Simulation summary

| Formula | Symmetry | System | Theory | Surface energy [J/m2] |
|---|---|---|---|---|
| L12 Ni3Ge(111) slab | - | - | DFT-r2SCAN | 1.81 |
| theta-TaN | P-6m2 | (30-31) surface | DFT-r2SCAN | 3.22 |
| Zr4ZnO2 | Cmcm | (131) surface | DFT-r2SCAN | 1.60 |
| Pd4GaSi (palladium gallium silicide) | Pmc2_1 | (102) surface plane | DFT-r2SCAN | 1.46 |
| Ag2HgSiSeS3 | Pc | (110) surface | r2SCAN+rVV10 | 0.35 |
| Mn5Co6Ge | P-3m1 | (11-20) surface | DFT-r2SCAN | 2.32 |
| MnFeB | C2/m | (010) surface | DFT-r2SCAN | 2.68 |
| TlGa7Al24N32 (thallium gallium aluminum nitride) | Cm | (110) surface plane | DFT-r2SCAN | 2.22 |